First-principles data

Crystal; Symmetry; Functional; Linear specific heat coefficient [mJ/(mol K²)]
ZrNb₂; I4/mmm; PBEsol with the coupling to phonons; 25.68
LaYTe; I4/mmm; PBEsol with the coupling to phonons; 12.55
ThIrP; P3m1; PBEsol with the coupling to phonons; 4.93
SrAuSb; P6̄m2; PBEsol with the coupling to phonons; 2.71
Os2TiAl; Fm-3m; PBEsol with the coupling to phonons; 8.28
Pt₇Ag; Fm3̄m; PBEsol with the coupling to phonons; 34.91
Ca₂Au₂PbBi; P3m1; PBEsol with the coupling to phonons; 5.26
Y₂ReOs₃; P6₃/mmc; PBEsol with the coupling to phonons; 33.58
MoAs; P-6m2; PBEsol with the coupling to phonons; 2.63
Sn₄P₃; R3̄m; PBEsol with the coupling to phonons; 6.34
half-Heusler CuCdSb; -; PBEsol with the coupling to phonons; 2.76
ZrCu₄Ag; F4̄3m; PBEsol with the coupling to phonons; 14.33